Q: What does r2SCAN+SOC give for the tetragonal TaNbSn (100) surface (No. 107) (d$_{slab}$ = 3.5 Å)?
A: The specific surface energy is 2.09 J/m2.

Task: estimate the r2SCAN+SOC result for a neutral Si interstitial in LaZnSi (P63/mmc) (36-atom cell).
Answer: density of states N(E) averaged over approximately E$_F$ ± 0.4 eV 0.460 states/eV per atom

Q: What does HSE06 give for the point defect Cr$_{Al}$ in beta-aluminum titanate (No. 63) (doped with 25% chromium)?
A: The calculated widest band gap in the vicinity of the Fermi level is 3.055 eV, the calculated HOMO-LUMO gap is 3.055 eV, the total magnetization of the cell is 3 μ_B and the largest on-site spin moment is 2.519 μ_B.

Q: What does rev-vdW-DF2 give for tetragonal PtIn$_5$ (No. 140)?
A: The calculated E$_g$ is 0.00 eV.

Q: What does HSE06 give for the (100) surface of Fe2Pd8Sb (C2/m) (6.7 Å film)?
A: The electron work function is 4.36 eV.

Q: What does PBEsol give for tetragonal Hf$_5$Fe$_4$Zn (No. 123)?
A: The compression modulus is 170 GPa.

Task: estimate the r²SCAN result for the (010) surface of ScPdAu4 (C2/m) (17.3 Å film).
Answer: electron work function 4.80 eV

Task: estimate the HSE06 result for Cd substituting for In in Mg2Ni3In3 (P63/mcm) (1 in 12) (remark: doubtful: it includes the strain energy of another functional's geometry).
Answer: ΔE$_{sub}$ 0.54 eV